| crystal | functional | remark | effective work function [eV] |
|---|---|---|---|
| Al₃Sn/amorphous HfSiO₄ | r2SCAN meta-GGA | a learned potential made the glass; this method failed a lab check: effective work function on HfO₂ | 4.016 |